First-principles data

hexagonal Al5 Ni2 (space group P6$_3$/mmc)
functional: EAM (force field)
remark: doubtful: it relaxed to a cell whose proportions differ from the given one's by over 8%
elastic constant C$_{44}$: 26.45 GPa
Poisson's ratio (Hill): 0.370

rhombohedral Ge1 Ni4 Si3 (space group R3)
functional: PET-OMat-S (machine-learned potential)
elastic constant C$_{44}$: 24.51 GPa
Poisson's ratio (Hill): 0.402

ZrWC2 (space group P-6m2)
functional: MACE-MPA-0 (machine-learned potential)
elastic constant C$_{44}$: 154.4 GPa
Poisson's ratio (Hill): 0.299
aggregate compressional wave velocity V$_P$: 6.642 km s⁻¹
polycrystalline transverse sound velocity: 3.556 km s⁻¹
Debye characteristic temperature from elastic data: 527.8 K

rhombohedral Cu4 Pt1 (space group R$\bar{3}$m)
functional: PET-OMat-S (machine-learned potential)
elastic constant C$_{44}$: 49.78 GPa

tetragonal Mg1 O2 Zn1 (space group P$\bar{4}$m2)
functional: MACE-MPA-0 (machine-learned potential)
elastic constant C$_{44}$: 70.34 GPa

trigonal As1 Bi1 Ga2 (space group P3m1)
functional: DFT (LDA)
remark: doubtful
elastic constant C$_{44}$: 23.42 GPa
Poisson's ratio (Hill): 0.330
aggregate compressional wave velocity V$_P$: 3.538 km s⁻¹
polycrystalline transverse sound velocity: 1.784 km s⁻¹
Debye characteristic temperature from elastic data: 199.1 K

trigonal Al1 As3 Ga3 Sb1 (space group P3m1)
functional: PET-OMAD-S (machine-learned potential)
elastic constant C$_{44}$: 27.81 GPa
Poisson's ratio (Hill): 0.268
H$_V$ (empirical estimate): 4.924 GPa
aggregate compressional wave velocity V$_P$: 4.531 km s⁻¹
polycrystalline transverse sound velocity: 2.552 km s⁻¹
Debye characteristic temperature from elastic data: 292.4 K

rhombohedral Ge4 Si5 Sn1 (space group R3m)
functional: PET-OMAD-S (machine-learned potential)
elastic constant C$_{44}$: 31.86 GPa
Poisson's ratio (Hill): 0.278
H$_V$ (empirical estimate): 5.639 GPa

tetragonal Cd1 Hg1 Te2 (space group I$\bar{4}$2d)
functional: DFT (LDA)
remark: doubtful: the k-mesh, or the interpolation on it, may be too coarse
elastic constant C$_{44}$: 17.34 GPa
Poisson's ratio (Hill): 0.387
aggregate compressional wave velocity V$_P$: 3.036 km s⁻¹
polycrystalline transverse sound velocity: 1.304 km s⁻¹
Debye characteristic temperature from elastic data: 136.1 K

tetragonal Co2 Cu1 (space group I4/mmm)
functional: PET-OMat-S (machine-learned potential)
elastic constant C$_{44}$: 121.7 GPa
Poisson's ratio (Hill): 0.311
aggregate compressional wave velocity V$_P$: 5.500 km s⁻¹
polycrystalline transverse sound velocity: 2.881 km s⁻¹
Debye characteristic temperature from elastic data: 429.0 K

trigonal Cd2 Hg1 Se1 Te2 (space group P3m1)
functional: PET-OMAD-S (machine-learned potential)
elastic constant C$_{44}$: 11.75 GPa
Poisson's ratio (Hill): 0.355
aggregate compressional wave velocity V$_P$: 3.082 km s⁻¹
polycrystalline transverse sound velocity: 1.462 km s⁻¹
Debye characteristic temperature from elastic data: 153.8 K

β-anhydrous magnesium chloride
functional: r2SCAN+D3(BJ)
elastic constant C$_{44}$: 6.41 GPa
Poisson's ratio (Hill): 0.255

hexagonal Co1 Rh1 (space group P6$_3$/mmc)
functional: PET-OMat-S (machine-learned potential)
elastic constant C$_{44}$: 82.80 GPa
Poisson's ratio (Hill): 0.195
aggregate compressional wave velocity V$_P$: 5.045 km s⁻¹
polycrystalline transverse sound velocity: 3.107 km s⁻¹
Debye characteristic temperature from elastic data: 437.1 K

In2GaAl2As5 (space group R3m)
functional: DFT-PBEsol
elastic constant C$_{44}$: 29.02 GPa
Poisson's ratio (Hill): 0.277
H$_V$ (empirical estimate): 5.057 GPa
aggregate compressional wave velocity V$_P$: 4.732 km s⁻¹
polycrystalline transverse sound velocity: 2.628 km s⁻¹
Debye characteristic temperature from elastic data: 298.3 K

tetragonal Co1 Ni1 Pd1 (space group I4mm)
functional: MACE-MPA-0 (machine-learned potential)
elastic constant C$_{44}$: 119.0 GPa
Poisson's ratio (Hill): 0.296
aggregate compressional wave velocity V$_P$: 5.542 km s⁻¹
polycrystalline transverse sound velocity: 2.982 km s⁻¹
Debye characteristic temperature from elastic data: 426.2 K

tetragonal Mo1 N1 Ti1 (space group I$\bar{4}$m2)
functional: PET-OMAD-S (machine-learned potential)
elastic constant C$_{44}$: 90.47 GPa
Poisson's ratio (Hill): 0.294
aggregate compressional wave velocity V$_P$: 6.953 km s⁻¹
polycrystalline transverse sound velocity: 3.758 km s⁻¹
Debye characteristic temperature from elastic data: 550.5 K